First-principles data

CuTa2O6 [P42/mnm] | DFT (r2SCAN) | enthalpy of formation: -2.5 eV per atom
rock salt baria | DFT (r2SCAN) | enthalpy of formation: -2.8 eV per atom [experiment: formation enthalpy = -553.5 kJ/mol (NaCl type, 298 K)]
chalcopyrite magnesium germanium diphosphide | r²SCAN+rVV10 | enthalpy of formation: -0.4 eV per atom
Ti5Re4Zn [No. 123] | DFT (r2SCAN) | enthalpy of formation: -0.4 eV per atom
Ti5Mo [No. 2] | DFT (r2SCAN) | enthalpy of formation: 0.0 eV per atom
Sc5TiN6 [No. 12] | DFT (r2SCAN) | enthalpy of formation: -2.1 eV per atom
Mg2MnSbO6 [P1] | r²SCAN+U | enthalpy of formation: -2.3 eV per atom
CaIn5O8 [F-43m] | DFT (r2SCAN) | enthalpy of formation: -2.0 eV per atom
ScSbTe3 [No. 62] | r²SCAN+rVV10 | enthalpy of formation: -0.8 eV per atom
Mg3InV16O36 [No. 79] | r²SCAN+U | enthalpy of formation: -2.5 eV per atom
SrCu [No. 194] | DFT (r2SCAN) | enthalpy of formation: -0.1 eV per atom
CaNiGe2 [Cmcm] | DFT (PBEsol) | enthalpy of formation: -0.6 eV per atom
LaAg(IO3)4 [Cc] | r²SCAN+rVV10 | enthalpy of formation: -0.9 eV per atom
MgZn3O4 [No. 121] | r²SCAN+rVV10 | enthalpy of formation: -2.0 eV per atom
Nb3AsTe3 [P63/m] | DFT (PBEsol) | enthalpy of formation: -0.6 eV per atom
zinc orthosilicate [No. 122] | DFT (r2SCAN) | enthalpy of formation: -2.2 eV per atom [experiment: Zn2SiO4 (willemite, R-3): formation enthalpy = -1636.5 kJ/mol, or -2.423 eV/atom (298 K)]
BaIn2Te4 [No. 66] | r²SCAN+rVV10 | enthalpy of formation: -1.0 eV per atom
NbWSeS3 [No. 6] | r²SCAN+rVV10 | enthalpy of formation: -1.0 eV per atom
Cr47C48As [No. 189] | DFT (r2SCAN) | enthalpy of formation: 0.1 eV per atom
MoPt15B16 [No. 8] | DFT (r2SCAN) | enthalpy of formation: -0.2 eV per atom
SrPbS2 [No. 166] | DFT (r2SCAN) | enthalpy of formation: -1.6 eV per atom
CrTi4S8 [C2/m] | DFT (r2SCAN) | enthalpy of formation: -1.5 eV per atom
Ca4Fe9O17 [No. 5] | hybrid DFT (HSE06) | enthalpy of formation: -2.1 eV per atom
Ag2CdSiS4 [I-42m] | r²SCANh | enthalpy of formation: -0.6 eV per atom
TiSnO4 [No. 113], NSP calculation | hybrid DFT (HSE06) | enthalpy of formation: -2.4 eV per atom
LiBiSi2O6 [No. 15] | DFT (r2SCAN) | enthalpy of formation: -2.5 eV per atom
Ho2Os2Al [No. 71] | DFT (r2SCAN) | enthalpy of formation: -0.5 eV per atom
NaBiTe2 [No. 166] | DFT (r2SCAN) | enthalpy of formation: -0.7 eV per atom
Mg2Ni3Si [R-3m] | DFT (r2SCAN) | enthalpy of formation: -0.4 eV per atom
NbGaSi [No. 63] | DFT (r2SCAN) | enthalpy of formation: -0.5 eV per atom
Sc3Zr4N8 [C2/m] | r²SCANh | enthalpy of formation: -1.9 eV per atom
Sm3Ni3Sb4 [No. 220] | DFT (r2SCAN) | enthalpy of formation: -0.9 eV per atom